Calculated properties

PW91 gives La2ScAlO6 (space group #148) (remark: doubtful: it includes the strain energy of another functional's geometry) a formation energy referenced to the R-3c phases of LaAlO3 and LaScO3 of 6.492 meV per atom.